DFT results

According to DFT (PBE), a (110) film of MnNi2Si (about 8 Å thick, with Be for the outermost Mn) has a near-Fermi-level density of states (DOS, window half-width ≈ 0.2 eV) of 0.547 states/eV per atom, a spin polarization ratio near the Fermi energy of -15.48 % and a highest spin moment of any atom of 3.265 μB.